Calculated properties

LiCl (lithium chloride) (space group F-43m, no. 216), (110) face, slab thickness = 3.8 Å; LDA; calculated band-gap energy: 5.8 eV; vs measured: bulk LiCl (Fm-3m): band gap = 9.33 eV
ZnRh2 (space group I4/mmm, no. 139); PBEsol+DMFT; calculated band-gap energy: 0.0 eV
HgZn4S3Te2 (space group R3m), (11-20) surface, 8.1 Å film; HSE12; calculated band-gap energy: 2.6 eV
GaScMg (space group F-43m, no. 216); HSE; calculated band-gap energy: 0.3 eV
PtMg2Sr (space group R3m, no. 160); HISS; calculated band-gap energy: 0.0 eV
TaWAs3 (space group C2/m, no. 12), (100) face, slab thickness = 5.5 Å; HSE; calculated band-gap energy: 0.0 eV
Sb2AsS2 (space group C2/m, no. 12); HSE06+D3; calculated band-gap energy: 0.6 eV
GaInSe3 (space group Cc, no. 9); DD-r²SCANH; calculated band-gap energy: 1.9 eV